Calculated properties

YBiAl3Se5 [P-31m]; r2SCAN+rVV10; magnetic moment 0.00 μ_B/atom
copper nickel sulfide (CuNiS₆) [P2/m]; r2SCAN+rVV10 (remark: the magnetic order is undecided); magnetic moment 0.00 μ_B/atom
elpasolite Rb₂NaYbF₆; DFT-r2SCAN (remark: the magnetic order is undecided); magnetic moment 0.10 μ_B/atom
intermetallic LuPd₃ [Pm-3m]; DFT-PBE; magnetic moment 0.00 μ_B/atom
KAu(CN)₂ [R-3]; DFT-r2SCAN; magnetic moment 0.00 μ_B/atom
Ba2MnI2F4 [I4/mmm]; r2SCAN+rVV10; magnetic moment 0.00 μ_B/atom
potassium palladium arsenide (K₂PdAs₂) [Cmcm]; r2SCAN+rVV10; magnetic moment 0.00 μ_B/atom
Th3Fe4Ge4 [I4/mmm]; DFT-r2SCAN; magnetic moment 0.00 μ_B/atom
HgSe [P42/n]; r2SCAN+rVV10; magnetic moment 0.00 μ_B/atom
sodium copper iron oxide (Na₃CuFe₂O₆) [C2]; DFT-r2SCAN; magnetic moment 0.00 μ_B/atom
thallium cadmium telluride (Tl₂Cd₃Te₄) [Ibam]; DFT-PBE; magnetic moment 0.00 μ_B/atom
Li4LaAl8 [I4/mmm]; DFT-PBE; magnetic moment 0.00 μ_B/atom